First-principles data

1. organosilicate glass (SiCOH) with CH3/Si = 1 (Si22C22O33H66 model), reaction Si-O + HF → Si-F + H-O of one molecule with one Si-O bond, one bond chosen as representative, 1.63 Å long, coordination 3 O + 1 C at the attacked Si and 2 Si at the leaving O, angle at that O 133°: transition-state theory on r2SCAN+rVV10 (remark: not checked against measurements; the glass is a bond-switching model; no tunnelling or back reaction) log10 of the pre-exponential factor in s⁻¹ at 900 °C, including the zero-point contribution 12.1
2. hydrogenated amorphous silicon carbonitride (SiCN:H) with 21% H (modelled as Si46N32C26H28), reaction Si-H + NH3 → Si-NH2 + H2 of one molecule with one Si-H bond, at one 1.49 Å bond picked as typical, with the attacked Si bonded to 1 H, 1 N and 2 C, and the leaving H to 1 Si: transition-state theory on r2SCAN+rVV10 (remark: not checked against measurements; the glass is a bond-switching model; other bonds change too; the highest of 2 saddles; a higher saddle may lie on the way; no tunnelling or back reaction) log10 of the pre-exponential factor in s⁻¹ at 25 °C, including the zero-point contribution 14.1, log10 of the pre-exponential factor in s⁻¹ at 400 °C, including the zero-point contribution 13.4, log10 of the pre-exponential factor in s⁻¹ at 900 °C, including the zero-point contribution 13.2
3. amorphous SiOCN (hydrogen content 11 at.%, cell composition Si40O40N18C10H14), reaction Si-N + H2O → Si-OH + H-N of one molecule with one Si-N bond, one representative bond, length 1.76 Å, reacting Si center with 2 O and 2 N neighbors, departing N with 3 Si at 119° and 124° relative to the bond: transition-state theory on r2SCAN+rVV10 (remark: not checked against measurements; the glass is a bond-switching model; no tunnelling or back reaction) log10 of the pre-exponential factor in s⁻¹ at 25 °C, including the zero-point contribution 12.2, intrinsic rate constant at 400 °C with the molecule in place at the bond (log10 of the value in s⁻¹) -3.9, log10 of the pre-exponential factor in s⁻¹ at 400 °C, including the zero-point contribution 11.1, intrinsic rate constant at 900 °C with the molecule in place at the bond (log10 of the value in s⁻¹) 2.1, log10 of the pre-exponential factor in s⁻¹ at 900 °C, including the zero-point contribution 10.7
4. Si27C18O45H54 model of organosilicate glass (SiCOH) with a methyl-to-silicon ratio of 2:3, reaction Si-O + HBr → Si-Br + H-O of one molecule with one Si-O bond, single site chosen for a low-energy transition state: bond length 1.63 Å, Si under attack with 3 O and 1 C neighbors, departing O with 2 Si neighbors and a bond angle of 140°: transition-state theory on r2SCAN+rVV10 (remark: not checked against measurements; the glass is a bond-switching model; rough, as the saddle's unstable mode wasn't resolved; no tunnelling or back reaction) log10 of the pre-exponential factor in s⁻¹ at 900 °C, including the zero-point contribution 11.2
5. non-crystalline Si2N2O, reaction Si-N + H2O → Si-OH + H-N of one molecule with one Si-N bond, attack on the Si of an SiN4 unit at one 1.88 Å bond chosen for a low saddle point, leaving N shared by 3 Si at 89° and 156° to that bond: transition-state theory on r2SCAN+rVV10 (remark: not checked against measurements; a learned potential made the glass; other bonds change too; rough, as the saddle's unstable mode wasn't resolved; no tunnelling or back reaction) log10 of the pre-exponential factor in s⁻¹ at 25 °C, including the zero-point contribution 12.5, intrinsic rate constant at 400 °C with the molecule in place at the bond (log10 of the value in s⁻¹) 11.9, log₁₀ k_eff (effective rate per bond in s⁻¹, equilibrium with 1 bar gas, 400 °C) 3.5, log10 of the pre-exponential factor in s⁻¹ at 400 °C, including the zero-point contribution 12.8, intrinsic rate constant at 900 °C with the molecule in place at the bond (log10 of the value in s⁻¹) 12.4, log₁₀ k_eff (effective rate per bond in s⁻¹, equilibrium with 1 bar gas, 900 °C) 3.9
6. borophosphosilicate glass (Si28B6P4O75, B:P:Si = 3:2:14), reaction P=O + H2O → P(OH)-OH of one molecule with one P=O bond, for a typical P=O bond of 1.45 Å, d(P–O) = 1.45, 1.56, 1.57, 1.61 Å at the attacked P, doubly bonded O coordinated to 1 P: transition-state theory on r2SCAN+rVV10 (remark: not checked against measurements; the glass is a bond-switching model; no tunnelling or back reaction) log10 of the pre-exponential factor in s⁻¹ at 900 °C, including the zero-point contribution 13.0
7. non-crystalline HfSiO4, reaction Hf-O + HCl → Hf-Cl + H-O of one molecule with one Hf-O bond, one representative bond of length 2.11 Å between the attacked Hf (bound to 6 O) and the departing O (bound to 1 Si and 2 Hf, at 92° and 135° to the bond): transition-state theory on r2SCAN+rVV10 (remark: not checked against measurements; a learned potential made the glass; the attacked bond doesn't fully break; no tunnelling or back reaction) log10 of the pre-exponential factor in s⁻¹ at 25 °C, including the zero-point contribution 13.2, log10 of the pre-exponential factor in s⁻¹ at 400 °C, including the zero-point contribution 13.3, log10 of the pre-exponential factor in s⁻¹ at 900 °C, including the zero-point contribution 13.3
8. a-Si:H with 10 at.% H (H12Si108 model), reaction Si-H + HF → Si-F + H2 of one molecule with one Si-H bond, at one 1.49 Å bond picked for a low transition state, with the attacked Si bonded to H at 1.49, H at 1.49, Si at 2.30 and Si at 2.30 Å, and the leaving H to Si at 1.49 Å, the 1st of 2 such: transition-state theory on r2SCAN+rVV10 (remark: not checked against measurements; a learned potential made the glass; other bonds change too; the highest of 2 saddles; no tunnelling or back reaction) log10 of the pre-exponential factor in s⁻¹ at 25 °C, including the zero-point contribution 12.5, intrinsic rate constant at 400 °C with the molecule in place at the bond (log10 of the value in s⁻¹) 1.8, log10 of the pre-exponential factor in s⁻¹ at 400 °C, including the zero-point contribution 11.7, intrinsic rate constant at 900 °C with the molecule in place at the bond (log10 of the value in s⁻¹) 5.7, log10 of the pre-exponential factor in s⁻¹ at 900 °C, including the zero-point contribution 11.4